r2SCAN meta-GGA predicts that AlSnSbO6 in No. 163 has an Al root mean square displacement (1D RMSD) at 0 K of 0.042 angstrom, a Sn root mean square displacement (1D RMSD) at 0 K of 0.029 angstrom, a Sb root mean square displacement (1D RMSD) at 0 K of 0.027 angstrom and an O root mean square displacement (1D RMSD) at 0 K of 0.050 angstrom.